formula & symmetry & method & remark & total magnetic moment per atom [μB per atom] \\
\hline
KMnInS3 & R3m & DFT (r2SCAN) & - & 0.00 \\
AuGePr & P6$_3$mc, No. 186 & DFT (PBE) & 4f moments left out & 0.00 \\
ThReOsP2 (thorium rhenium osmium phosphide) & I-4m2, #119 & DFT (r2SCAN) & - & 0.00 \\
RbPrTe4 & P4/nbm & DFT (r2SCAN) & 4f moments left out & 0.00 \\
BiKS$_4$Zr & P-1, No. 2 & r2SCAN+rVV10 & - & 0.00 \\
cesium dichloroiodide & Pbcn, No. 60 & r2SCAN+rVV10 & - & 0.00 \\
Li2ZrCl6 & P-31m & DFT (r2SCAN) & - & 0.00 \\
C$_5$H$_{10}$PN & Cm, No. 8 & r2SCAN+D4 & - & 0.00 \\
thallium(I) chloride & Pnma, No. 62 & r2SCAN+rVV10 & - & 0.00 \\
CoPa2O6 & I4/mmm & r2SCAN+U & - & 0.00 \\
ScPd & Pm-3m & DFT (r2SCAN) & - & 0.00 \\
Cl$_2$F$_2$Ru & R-3, No. 148 & DFT (PBE) & - & 0.00 \\
LuCr(BO3)2 & R-3 & DFT (PBE) & - & 0.00 \\
MoO$_6$Rb$_4$ & C2, No. 5 & DFT (r2SCAN) & - & 0.00 \\
Cr$_2$O$_6$RbSb & Cmcm, No. 63 & r2SCAN+U & - & 0.00 \\
FeO2 & P-31m & r2SCAN+U & - & 0.00 \\
calcium carbonate & P2$_1$/m, No. 11 & r2SCAN+rVV10 & - & 0.00 \\
CoCs$_3$IO$_3$ & P2$_1$, No. 4 & r2SCAN+U+rVV10 & - & 0.00 \\
lithium molybdate & Pmn2$_1$, No. 31 & DFT (PBE) & - & 0.00 \\
Be$_4$CoNi & P4/mmm, No. 123 & DFT (r2SCAN) & the magnetic order is undecided & 0.03 \\
C$_5$Ta$_4$V & I4/mmm, No. 139 & DFT (r2SCAN) & - & 0.00 \\
Cs$_2$Mg$_3$O$_{10}$Sn$_3$ & C2/m, No. 12 & DFT (r2SCAN) & - & 0.00 \\
CrF$_6$PdRb & Imma, No. 74 & r2SCAN+U & - & 0.11 \\
IrSeI & P3m1 & optB86b-vdW & - & 0.00 \\